First-principles data

compound & system & method & remark & E$_B$(C 1s) (adsorbate-free surface E$_{vac}$ = 0, calibrated to one experimental line) [eV] \\
\hline
α-cristobalite SiO$_2$(101) slab with single (Q3) silanols at a coverage of 4.9 nm⁻² & C atom (in C6H18ClSb2Si2; bonded to 3 H and Si; one of 6 alike) of the adsorbed product of the step O-SbCl2* + Sb(SiMe3)3 → O-SbCl(Sb(SiMe3)2)* + SiMe3Cl (earlier: SbCl3 binds at O-H and loses Cl as HCl), areal coverage of 0.61 per square nanometer & HSE06 ΔSCF on r²SCAN+rVV10 geometries & its lab check passed, but had no case like this; the product may have lower forms; less sure, as electrons probably drifted into a level that the hole pulls down & 289.54 \\